Calculated properties

a free-standing (001) film of 6 cation layers cut from monoclinic (P21/c) ZrO2, 2×1 cell, bare, doped with 1 La for Zr and 1 F for O per 54 Å² cell, dopants in the middle layers | one-shot HSE06 on r2SCAN+rVV10 orbitals and geometries (remark: not checked against measurements) | E_sol(La), hexagonal La₂O₃ and HF consumed, monoclinic ZrO₂ and H₂O released: -0.594 eV per La